DFT results

Crystal, Space group, Case, Method, Volume [Å³/atom]
PbIrBa, "P4/nmm, no. 129", external pressure of 2 GPa, optB86b-vdW, 28
Nb2Ru2C3, "C2/m, no. 12", +1% biaxial strain parallel to (010), r2SCAN meta-GGA, 12
AuCu5Mg8Ge2, "C2/m, no. 12", external pressure of 4 GPa, r2SCAN meta-GGA, 15
C2H6N10S2, "P-1, no. 2", -, HSE06+D3, 11
GaInPSb, "R3m, no. 160", -, DFT (PBEsol), 27
ReMoTa2, "Fm-3m, no. 225", -, r2SCAN meta-GGA, 16
Sn2Mg3S2Te3, "R3m, no. 160", -, DFT-LDA, 25
Li5Pt, "C2/m, no. 12", -, SevenNet-0 (machine-learned potential), 17
Sn6S2SeTe3, C2/m, -, DFT (PBEsol), 28
Rh8HfCd3, "P3m1, no. 156", -, DFT (PBEsol), 16
AgMo4GeC2, "P-6m2, no. 187", -, DFT-LDA, 13
BiSr2SbO6, "R-3, no. 148", external pressure of 12 GPa, HSE06 hybrid DFT, 14